## CdMgTe$_{4}$Zn$_{2}$ (space group P3m1)
DFT (r2SCAN) results
electron effective mass m*: 0.13 m_e

## Pd$_{5}$Pt$_{3}$V$_{4}$ (space group C2)
PET-OMat-S (machine-learned potential) results
formation energy from the elements: -0.40 eV atom⁻¹